| crystal | symmetry | case | functional | remark | result |
|---|---|---|---|---|---|
| cubic magnesium fluorozirconate | - | - | evGW@r2SCAN | - | calculated largest eigenvalue gap in the neighborhood of the Fermi level 13.54 eV; calculated electronic gap between occupied and empty levels 13.54 eV |
| Tl3BS3 | P21/m | Co substituting for B, 1 in 4 | CAM-B3LYP | - | calculated largest eigenvalue gap in the neighborhood of the Fermi level 3.718 eV; calculated electronic gap between occupied and empty levels 3.718 eV; net spin magnetization integrated over the cell 4 μB; highest spin magnetic moment among all atomic sites 2.653 μB |
| Rh3Co4 | R3m | (11-20) surface, 6.5 Å film | DFT-PBEsol | - | average DOS within approximately ±0.2 eV of the Fermi level 1.421 states/eV per atom; spin polarization near E_F -22.52 %; highest spin magnetic moment among all atomic sites 1.963 μB |
| WPd₅Pt₃ | Imm2 | - | mBEEF | doubtful: it includes the strain energy of another functional's geometry | ΔH_f -0.2 eV atom⁻¹ |
| calcium ruthenium trioxide | Pnma | (001) slab, 5.3 Å thick film | DFT-PBEsol | - | average DOS within approximately ±0.2 eV of the Fermi level 0.637 states/eV per atom; spin polarization near E_F -17.52 % |
| Au2Ag2SnBi | I4mm | (100) surface, 6.2 Å film | SG4 | doubtful: it includes the strain energy of another functional's geometry | surface energy per unit area 0.8 J m-2 |
| CaF2-type nickel disilicide | - | Cr substitutional on Ni, 1/16 substitution | DFT (r2SCAN) | doubtful | average DOS within approximately ±0.4 eV of the Fermi level 0.267 states/eV per atom |
| Zr₃Se₂Te₄ | P-3m1 | neutral Se vacancy, 36-atom host supercell | r2SCAN+D3(BJ) | - | average DOS within approximately ±0.4 eV of the Fermi level 0.328 states/eV per atom |
| Pt4Ag | R-3m | neutral Ag vacancy, 35-atom cell, Ag-rich | PET-OMat-S (machine-learned potential) | - | ΔE_f 0.9 eV |
| SrNiSi₂ | R3m | (11-20) slab, 5.8 Å thick film | HSE03 | - | calculated bandgap energy 0.0 eV |
| Mg₂Pt₃Ga₂ | R-3m | neutral C interstitial, pure-element reservoirs, 28-atom supercell | r2SCAN+rVV10+SOC | doubtful: it includes the strain energy of another functional's geometry | ΔE_f 3.5 eV |
| ScBi₃Sb₂Te₉ | P3m1 | neutral antisite Sb on the Bi sublattice (site 3 of 3), pure-element reservoirs, 45-atom supercell | HSE06+D3(BJ) | doubtful: it includes the strain energy of another functional's geometry | ΔE_f 0.4 eV |
| Ba8Au2P | C2/m | - | MACE-MPA-0 (machine-learned potential) | - | ΔH_f -0.5 eV atom⁻¹ |
| Na₂ZnSnS₄ | I-42m | - | hybrid DFT (HSE06) | - | electron band mass 0.28 mₑ |
| BaCoGa4 | Pmma | neutral Ga vacancy (7-fold site), 24-atom cell | PBEsol+DMFT | - | largest long-lived d-shell local moment in the paramagnetic state 0.159 μB; instantaneous d-shell moment (maximum over sites) 1.381 μB |
| In₄GeS₃ | Pmmn | (100) slab, 13.9 Å thick film | DFT-PBEsol | - | average DOS within approximately ±0.2 eV of the Fermi level 0.239 states/eV per atom |